Simulation summary

[r2SCAN meta-GGA] Cd15O8RhTe8 (space group C2, monoclinic): formation energy from the elements = -0.72 eV/atom